Q: What does LAK on r2SCAN geometries give for ZnO (P63mc) with Ce on 2.08% of the Zn sites (8.8×10²⁰ cm⁻³) (periodic array of neutral dopants, at the undoped r2SCAN lattice, site symmetry m, no spin-orbit coupling) (remark: not checked against measurements; another form is close in energy, and other methods may prefer it; the relaxation didn't fully converge)?
A: The mean energy of the second-lowest majority-spin Ce f level in the conduction band (above the valence band edge) is 3.75 eV, the bottom of the second-lowest majority-spin Ce f level in the conduction band (above the valence band edge) is 3.62 eV, the top of the second-lowest majority-spin Ce f level in the conduction band (above the valence band edge) is 3.85 eV, the filling of the second-lowest majority-spin Ce f level in the conduction band is 0.0 % and the share on Ce of the second-lowest majority-spin Ce f level in the conduction band is 88 %.